Calculated properties

Al2O3 (amorphous), reaction Al-O + H2S → Al-SH + H-O of one molecule with one Al-O bond, for one 1.77 Å Al–O linkage taken as typical, its attacked Al starting with 5 bonds to O and its outgoing O with 3 to Al at 127° and 130° to the linkage, once the molecule has reacted / r2SCAN+rVV10 (remark: a learned potential made the glass; other bonds change too; the molecule falls apart with no barrier; the attacked bond doesn't fully break) / net charge on the attacked Al by Bader partitioning: 2.50 e / Bader effective charge of the departing O atom: -1.49 e / net Bader charge on the reacting molecule's S: -0.83 e / Bader effective charge of the H atom that undergoes transfer: 0.64 e
Al2SiO5 (amorphous), reaction Al-O + H2O → Al-OH + H-O of one molecule with one Al-O bond, for one 1.8 Å Al–O linkage taken as typical, its attacked Al starting with 4 bonds to O and its outgoing O with 3 to Al at 123° and 127° to the linkage, once the molecule has reacted / r2SCAN+rVV10 (remark: a learned potential made the glass; other bonds change too; the attacked bond doesn't fully break) / net charge on the attacked Al by Bader partitioning: 2.52 e / Bader effective charge of the departing O atom: -1.56 e / net Bader charge on the reacting molecule's O: -1.51 e / Bader effective charge of the H atom that undergoes transfer: 0.66 e
Zr2Al2O7 (amorphous), reaction Al-O + H2O → Al-OH + H-O of one molecule with one Al-O bond, at one 1.81 Å bond picked for a low transition state, with the attacked Al bonded to 5 O, and the leaving O to 1 Al and 2 Zr at angles of 101° and 125° to the bond, in the product / r2SCAN+rVV10 (remark: a learned potential made the glass; other bonds change too; the attacked bond doesn't fully break) / net charge on the attacked Al by Bader partitioning: 2.52 e / Bader effective charge of the departing O atom: -1.41 e / net Bader charge on the reacting molecule's O: -1.47 e / Bader effective charge of the H atom that undergoes transfer: 0.66 e
AlN (amorphous), reaction Al-N + HBr → Al-Br + H-N of one molecule with one Al-N bond, at one 1.9 Å bond picked as typical, with the attacked Al bonded to 4 N, and the leaving N to 4 Al at angles of 112°, 116° and 121° to the bond, in the product / r2SCAN+rVV10 (remark: a learned potential made the glass; other bonds change too; the molecule falls apart with no barrier; the attacked bond doesn't fully break) / net charge on the attacked Al by Bader partitioning: 2.42 e / Bader effective charge of the departing N atom: -2.01 e / net Bader charge on the reacting molecule's Br: -0.86 e / Bader effective charge of the H atom that undergoes transfer: 0.36 e
HfAl2O5 (amorphous), reaction Al-O + H2O → Al-OH + H-O of one molecule with one Al-O bond, at one 1.73 Å bond picked for a low transition state and for a low product, with the attacked Al bonded to 4 O, and the leaving O to 3 Al at angles of 116° and 125° to the bond, in the product / r2SCAN+rVV10 (remark: a learned potential made the glass; other bonds change too; the molecule falls apart with next to no barrier; the attacked bond doesn't fully break) / net charge on the attacked Al by Bader partitioning: 2.51 e / Bader effective charge of the departing O atom: -1.49 e / net Bader charge on the reacting molecule's O: -1.45 e / Bader effective charge of the H atom that undergoes transfer: 0.62 e